Calculated properties

KLi₂SbSe₃S [Cm, No. 8] / PBEsol / hole mass (harmonic mean over directions): 1.087 m_e / shear modulus (Hill average): 11.94 GPa / Young's modulus (Hill average): 30.69 GPa / highest zone-centre vibration of the computed cell: 356.6 cm⁻¹ / energy of mixing from KLi2SbSe4 and KLi2SbS4 in the I-42m structure: 1.953 meV/atom / Poisson's ratio (Hill average): 0.285
LaCoGe₃ [I4mm, No. 107] / PBEsol+DMFT / largest lasting moment of a d shell in the paramagnet: 0.087 μB / largest instantaneous moment of a d shell: 1.370 μB / mass enhancement of the quasiparticles: 1.135
Pt₄ZnCuAl₂ [Cmmm, No. 65] / HSE06 / elastic Debye temperature: 336.1 K
Ga5P2As2Sb [R3m] / r2SCAN / energy of formation: -0.39 eV per atom
Cs₂Na₂Mg₄SbAs₃ [I4mm, No. 107], -3.6% biaxial strain parallel to (001) / r2SCAN / volume: 29.3 Å³ per atom
Al₇As₂Sb₅ [R3m, No. 160], +2% axial strain in the [112̄0] direction / HSE06 / mean transverse strain: -0.483 %
RbCdYBrCl₅ [P1, No. 1] / r2SCAN (remark: doubtful) / hole mass (harmonic mean over directions): 6.780 m_e
PbCdZn₆Se₈ [P4̄2m, No. 111] / PET-OMat-S (machine-learned potential) (remark: doubtful: the cell is unstable against strain in DFT) / bulk modulus: 49 GPa
CaS₂ (calcium disulfide) [C2/c, No. 15] / MACE-MPA-0 (machine-learned potential) / bulk modulus: 47 GPa
Ca₂AlNbO₆ [Fm3̄m, No. 225] / vdW-DF-cx / highest zone-centre vibration of the computed cell: 897.0 cm⁻¹ / Poisson's ratio (Hill average): 0.241 / longitudinal speed of sound in a polycrystal: 8.889 km/s / transverse speed of sound in a polycrystal: 5.189 km/s / elastic Debye temperature: 762.1 K
BeGaAlSe₄ [I4̄, No. 82], (001) in-plane biaxial strain of +1.6%, no out-of-plane cell relaxation / r2SCAN / lowest optical phonon at the zone centre (negative if imaginary): 96.88 cm⁻¹
LuAgO [P4/nmm, No. 129] / BLYP / density of states within about 0.2 eV of the Fermi level: 0.187 states/eV per atom